DFT results

reaction 4 Al(C2H5)3(g) + TiCl4(g) → Ti(s) + 4 Al(C2H5)2Cl(g) + 4 C2H4(g) + 2 H2(g) by RPBE//rev-vdW-DF2 (remark: this method missed its lab check, putting depositions too far uphill) -> Gibbs free energy of reaction at 200 °C and 1 bar partial pressure of each gas -0.61 eV, Gibbs free energy of reaction at 300 °C and 1 bar partial pressure of each gas -1.27 eV